| Formula | Case | Method | Remark | Voronoi spin population of the atom [electrons] |
|---|---|---|---|---|
| diamond-cubic germanium | substitutional mercury atom, at the measured lattice, charge -1, spin 1/2, about Cs symmetry, nucleus: Ge with 4 Ge at 2.44 to 2.46 Å, 6.23 Å from the atom with the most spin, mean of 2 alike | PBEsol on HSE06 geometries | probably depends on the cell's size; sensitive to the k-mesh | 0.026 |